Calculations on the neutral V_Se defect (site 5 of 5) in Sn2Hf3Se5Te5 in No. 1 (relative to the pure elements, supercell of 30 atoms) with HSE06+D3(BJ) (remark: doubtful: it includes the strain energy of another functional's geometry) yield a formation energy of 4.0 eV. Calculations on a (010)-oriented Al2GaIn2As5 surface in No. 44 (6.2 Å thick) with HISS+SOC yield a computed smallest direct gap of 1.434 eV. With HSE06 hybrid DFT, we obtain for the S_O defect (2-fold site) in Ti2In2O7 in No. 12 (site fraction 1/21) (remark: doubtful: it includes the strain energy of another functional's geometry) a substitution energy of 3.9 eV. Calculations on a vanadium-for-germanium substitution in zirconium germanate in No. 88 (site fraction 1/8) with HSE06 hybrid DFT yield a computed gap between filled and empty levels of 2.940 eV, a net spin moment of the cell of 1 μB and a largest spin moment on one atom of 0.810 μB. With HSE06 hybrid DFT, we obtain for a sheet of CaPb2Br6 in C2/m (1 layer) an ionization potential of 7.6 eV. Calculations on the Sb_Ru defect in TiSi2-type Al2Ru (site fraction 1/8) with DFT (PBEsol) yield a substitution energy of 5.5 eV. Calculations on YScAgHg3 in P1 with r2SCAN meta-GGA (remark: doubtful: it includes the strain energy of another functional's geometry) yield an energy of mixing from YScAg4 and YScHg4 in the C2/m structure of -2.432 meV/atom. With r2SCAN meta-GGA, we obtain for a (010)-oriented Pd2ZrSi2 surface in No. 36 (5.6 Å thick) a mean distance to the nearest neighbour of 2.440 Å, a distance between the film's outermost nuclei of 4.392 Å and a shortest distance between two atoms of 2.353 Å. With HSE06+D3(BJ), we obtain for PdNb2Se5S in Cm a density of states within about 0.4 eV of the Fermi level of 0.132 states/eV per atom. Calculations on VNb2Ta3As3P3 in No. 5 with r2SCAN meta-GGA yield a lattice constant a of 4.763 Å, a lattice constant b of 11.50 Å, a lattice constant c of 7.521 Å and a β of the conventional cell of 108.4 °. Calculations on a (001)-oriented Nb3Ta8 surface in No. 12 (10.9 Å thick) with r2SCAN meta-GGA yield a computed band gap of 0.0 eV. Calculations on the neutral V_N defect in La3N2S in No. 164 (periodic cell with 24 atoms) with SCAN+rVV10 yield a density of states within about 0.4 eV of the Fermi level of 0.385 states/eV per atom. With r2SCAN+SOC, we obtain for a (100)-oriented SnZnAu2Sr surface in No. 119 (6.6 Å thick) (remark: doubtful) a density of states within about 0.2 eV of the Fermi level of 0.499 states/eV per atom. With r2SCAN meta-GGA, we obtain for the neutral V_Au defect (site 1 of 2) in Au3Nb13 in No. 47 (Nb-rich case, periodic cell with 32 atoms) a formation energy of 3.2 eV. With HSE06 hybrid DFT, we obtain for AcNa2RbI6 in No. 146 a computed widest gap near the Fermi level of 4.874 eV and a computed gap between filled and empty levels of 4.874 eV. Calculations on Al2Ga3In2N7 in No. 8 with r2SCAN meta-GGA yield a formation energy of -0.7 eV/atom. With HSE06+D3(BJ), we obtain for ordered Si0.75Ge0.25S in No. 8 a volume of 22 Å³/atom. With HSE06+D3, we obtain for ZnPbTe2 in No. 156 a lattice constant a of 4.349 Å, a lattice constant c of 17.12 Å, a density of 6.248 g/cm³, a mean distance to the nearest neighbour of 2.775 Å and a mean spacing of the layers of 8.561 Å. Calculations on the Pb_Sn defect (11-fold site) in Sn4Sr in No. 15 (site fraction 1/24) with r2SCAN meta-GGA yield a density of states within about 0.4 eV of the Fermi level of 0.448 states/eV per atom. Calculations on GaB4As5 in Imm2 with r2SCAN meta-GGA (remark: doubtful) yield a hole mass (harmonic mean over directions) of 0.241 m_e. Calculations on the Bi_Te defect (site 2 of 2) in Pt3SSe3Te2 in No. 8 (site fraction 1/12) with SevenNet-0 (machine-learned potential) (remark: doubtful: it includes the strain energy of another functional's geometry) yield a substitution energy of 0.2 eV. With HSE06 hybrid DFT, we obtain for NiLaO6I in No. 149 (remark: doubtful) a hole mass (harmonic mean over directions) of 4.327 m_e. With r2SCAN meta-GGA, we obtain for a (101)-oriented Cu9Ag surface in No. 83 (12.2 Å thick) a mean distance to the nearest neighbour of 2.466 Å, a distance between the film's outermost nuclei of 11.31 Å and a shortest distance between two atoms of 2.380 Å. With HISS, we obtain for the (110) surface of ZrPdIn2 in P4/mmm (9.1 Å film) (remark: doubtful: it includes the strain energy of another functional's geometry) a surface energy of 1.3 J/m2. Calculations on Cu3Pt in No. 194 with r2SCAN+SOC yield a density of states within about 0.4 eV of the Fermi level of 0.396 states/eV per atom. With vdW-DF3-opt1, we obtain for a (110)-oriented Al2AuTi3 surface in No. 123 (6.0 Å thick) a density of states within about 0.2 eV of the Fermi level of 1.213 states/eV per atom. With DFT (PBEsol), we obtain for a (11-20)-oriented Pd2LaBaP2 surface in No. 164 (6.3 Å thick) a surface energy of 1.2 J/m2. With HSE06 hybrid DFT, we obtain for the Ag_Sr defect (4-fold site) in strontium hafnate in No. 63 (site fraction 1/8) a computed widest gap near the Fermi level of 4.085 eV, a computed gap between filled and empty levels of 1.491 eV, a net spin moment of the cell of 1 μB and a largest spin moment on one atom of 0.380 μB. Measurements on undoped SrHfO3 (cubic perovskite, Pm-3m) find a band gap of 6.1 eV. Calculations on a (100)-oriented ordered Ba0.8Ca0.2F2 surface in No. 87 (9.5 Å thick) with HISS+SOC yield a computed smallest direct gap of 6.462 eV. With r2SCAN meta-GGA, we obtain for Ga4Ba2PSe7 in No. 1 (intermediate pair) a computed widest gap near the Fermi level of 1.491 eV and a computed gap between filled and empty levels of 1.491 eV. With PET-OMat-S (machine-learned potential), we obtain for the Au_Cu defect in chalcostibite copper antimony disulfide (site fraction 1/8) a substitution energy of 0.9 eV. With DFT (PBEsol), we obtain for GaCoFeV in No. 216 a density of states within about 0.4 eV of the Fermi level of 0.864 states/eV per atom, a spin polarisation near the Fermi level of 43.56 % and a largest spin moment on one atom of 0.563 μB.